We ran DFT (LDA) on the (010) facet of Zr3TiN2 (space group Amm2) (3.8-Å-thick slab) and found that its work function φ is 3.82 eV. When the (10-10) facet of GaInN2 (space group R-3m) (5.4-Å-thick slab) is calculated with DFT (PBEsol), the work function φ is 4.47 eV. We ran DFT (LDA) on the (010) surface of In2GaSb3 (space group Imm2) (6.8 Å film) and found that its work function φ is 4.71 eV. When the (010) facet of PtPdTe4 (space group C2/m) (6.1-Å-thick slab) is calculated with DFT (LDA), the work function φ is 5.16 eV. We ran DFT (PBEsol) on the (111) facet of Mg3Sn (space group Pm-3m) (12.8-Å-thick slab) and found that its work function φ is 3.65 eV. When the (11-20) facet of MgCuZnO3 (space group P3m1) (8.0-Å-thick slab) is calculated with DFT (PBEsol), the work function φ is 4.91 eV. We ran DFT (PBE) on the (001) facet of Co3Cu2 (space group C2/m) (7.9-Å-thick slab) and found that its work function φ is 4.06 eV. When the (11-20) facet of VGe2Sb (space group R3m) (5.5-Å-thick slab) is calculated with DFT (PBEsol), the work function φ is 4.27 eV. We ran AM05 on the (10-10) surface of BaMg2 (space group P63/mmc) (11.2 Å film) and found that its work function φ is 1.20 eV. We ran hybrid DFT (HSE06) on the (0001) facet of hexagonal Na3Bi (space group P63/mmc) (11.2-Å-thick slab) (remark: doubtful: the k-mesh, or the interpolation on it, may be too coarse) and found that its work function φ is 3.93 eV. We ran DFT (PBEsol) on the (100) surface of Cu2TlSe2 (space group I4/mmm) (5.7 Å film) and found that its work function φ is 5.15 eV. When a (0001) film of Mn3Sn (about 8 Å thick) is calculated with DFT (r2SCAN) (remark: doubtful), the work function φ is 4.29 eV. When the (110) facet of TaAs2 (space group C2/m) (9.5-Å-thick slab) is calculated with DFT (PBE), the work function φ is 5.02 eV. We ran DFT (r2SCAN) on a (0001) surface slab of Ru (thickness of about 9 Å, with substitution of the outermost Ru by Pt) and found that its work function φ is 5.43 eV. We ran DFT (PBE) on the (001) facet of NiS (space group Fm-3m) (14.0-Å-thick slab) and found that its work function φ is 5.18 eV. We ran DFT (PBE) on the (001) facet of W2MoSi6 (space group C222) (6.6-Å-thick slab) and found that its work function φ is 4.32 eV. When the (110) surface of NbPt2Al3 (space group Pmc21) (7.4 Å film) is calculated with DFT (PBEsol), the work function φ is 4.61 eV. When a two-dimensional structure of Ga2AsI (space group Cm) (2 ML) is calculated with rVV10, the work function φ is 4.91 eV. We ran DFT (r2SCAN) on a two-dimensional structure of TiSe2 and found that its work function φ is 5.43 eV. We ran r²SCAN+rVV10 on the (001) surface of Pt2Mo-type VNi2 (space group Immm) (15.0 Å film) and found that its work function φ is 5.01 eV. When a (110) film of FeAl (about 8 Å thick, with Sn for the outermost Al) is calculated with DFT (PBEsol), the work function φ is 4.28 eV. We ran DFT (PBEsol) on the (010) facet of ZrTiSi2 (space group Pmc21) (15.4-Å-thick slab) and found that its work function φ is 3.80 eV. We ran WC on a (100) surface slab of VO2 (thickness of about 11 Å, with substitution of the outermost O by S) and found that its work function φ is 5.83 eV. We ran PBE+D3(BJ) on a two-dimensional structure of LaCI (space group C2/m) (2 ML) and found that its work function φ is 4.58 eV.